optB86b-vdW on r²SCAN geometries predicts that vanadium-site In (In$_\text{V}$) in VN (P$\bar{6}$m2) (rich limits set by the pure elements or spontaneous vacancies, ignoring other compounds) (remark: not checked against measurements; a structure wasn't relaxed in its final electronic state) has a defect formation energy of dissolved In, V-rich chemical potentials, bulk In reference of 6.81 eV and a defect formation energy of dissolved In, N-rich chemical potentials, bulk In reference of 4.08 eV.
r²SCAN gives Ca on Ti's site in TiSi2 (Fddd) (remark: not checked against measurements) a Ca impurity formation energy, referenced to bulk Ca and bulk Ti of 3.76 eV.
r²SCAN+rVV10 on rescaled r²SCAN geometries predicts that interstitial O in MoSi2 (I4/mmm) (most stable site, O next to 2 Si and 2 Mo, O taken from O2 gas) (remark: not checked against measurements) has a solution energy without ZPE correction of 1.08 eV and a solution energy E$_{sol}$ with r²SCAN ZPE of 1.13 eV.
r²SCAN gives Si-site Hf (Hf$_\text{Si}$) in Ni$_3$Si (Pm$\bar{3}$m) (rich limits set by the pure elements or spontaneous vacancies, ignoring other compounds) (remark: not checked against measurements) a defect formation energy of dissolved Hf, Ni-rich chemical potentials, bulk Hf reference of -1.21 eV and a defect formation energy of dissolved Hf, Si-rich chemical potentials, bulk Hf reference of 0.53 eV.
PBEsol on r²SCAN geometries predicts that Al-site Au (Au$_\text{Al}$) in AlOs (Pm$\bar{3}$m) (rich limits set by the pure elements or spontaneous vacancies, ignoring other compounds) (remark: not checked against measurements) has a defect formation energy of dissolved Au, Os-rich chemical potentials, bulk Au reference of 2.02 eV and a defect formation energy of dissolved Au, Al-rich chemical potentials, bulk Au reference of 2.72 eV.
r²SCAN predicts that Ni-site Cu (Cu$_\text{Ni}$) in Ni$_2$Si (Pnma) (the lowest of the inequivalent sites) (remark: not checked against measurements) has a Cu impurity formation energy, referenced to bulk Cu and bulk Ni of 0.76 eV.
PBEsol on r²SCAN geometries gives interstitial Ir in Ta (Im-3m) (remark: not checked against measurements) a solution energy of Ir relative to bulk Ir of 3.04 eV.
r²SCAN gives N-site Cu (Cu$_\text{N}$) in TaN (P$\bar{6}$2m) (rich limits set by the pure elements or spontaneous vacancies, ignoring other compounds) (remark: not checked against measurements; may not be converged with the cell's size) a defect formation energy of dissolved Cu, Ta-rich chemical potentials, bulk Cu reference of 4.77 eV and a defect formation energy of dissolved Cu, N-rich chemical potentials, bulk Cu reference of 7.47 eV.
HSE06 on r²SCAN geometries predicts that rhodium interstitial in amorphous ZnSnO$_3$ (charge +3, Fermi level at mid-gap, mean over cells' lowest sites) (remark: not checked against measurements; a learned potential made the glass) has a dissolution energy with respect to a free Rh atom of -6.08 eV.
PBEsol on r²SCAN geometries gives a Rh interstitial (Rh$_\text{i}$) in NiSi (Pnma) (remark: not checked against measurements; it pushes an atom of Ni off its site) a solution energy of Rh relative to bulk Rh of 0.21 eV.
r²SCAN+rVV10 on r²SCAN geometries predicts that an interstitial Sb atom in phosphosilicate glass with P/Si ratio 1/8 (charge +1, Fermi level at mid-gap, mean over cells' lowest sites) (remark: not checked against measurements; the glass is a bond-switching model) has a solution energy referenced to bulk Sb of 2.44 eV and a dissolution energy with respect to a free Sb atom of -0.36 eV.
RPBE on r²SCAN geometries gives Hf-site Ag (Ag$_\text{Hf}$) in HfB$_2$ (P6/mmm) (remark: not checked against measurements; may not be converged with the cell's size) an Ag impurity formation energy, referenced to bulk Ag and bulk Hf of 5.71 eV.
PBEsol on r²SCAN geometries gives N-site Pd (Pd$_\text{N}$) in Ta$_4$N$_3$ (I4/mmm) (vacancy-ordered rock-salt structure, the lowest of the inequivalent sites) (remark: not checked against measurements) a solution energy of Pd relative to bulk Pd and N$_2$ of 7.18 eV.
PBEsol on r²SCAN geometries predicts that a Pd interstitial (Pd$_\text{i}$) in TaB$_2$ (P6/mmm) (remark: not checked against measurements; it pushes an atom of B off its site) has a solution energy of Pd relative to bulk Pd of 6.70 eV.
r²SCAN+rVV10 on r²SCAN geometries gives vanadium interstitial in amorphous Si$_3$N$_4$ (charge +4, Fermi level at mid-gap, mean over cells' lowest sites) (remark: not checked against measurements; a learned potential made the glass; charge or spin leaves the guest in some cells; the guest binds to a flaw of the glass in some cells) a solution energy referenced to bulk V of 4.51 eV and a dissolution energy with respect to a free V atom of -0.40 eV.
r²SCAN gives He bound to the Si vacancy in RhSi (Pnma) (He next to 4 Rh, including the vacancy's formation, He taken from He gas, removed Si referred to the pure element) (remark: not checked against measurements) a solution energy without ZPE correction of 4.35 eV and a solution energy E$_{sol}$ including zero-point energy of 4.42 eV.